DFT results

HfWO4 (Cmmm), (010) surface, 3.5 Å film / PBE / density of states N(E) averaged over approximately E_F ± 0.2 eV 0.467 states/eV per atom
Ge (P63/mmc), (0001) surface, 7.4 Å film / r2SCAN+SOC / density of states N(E) averaged over approximately E_F ± 0.2 eV 0.434 states/eV per atom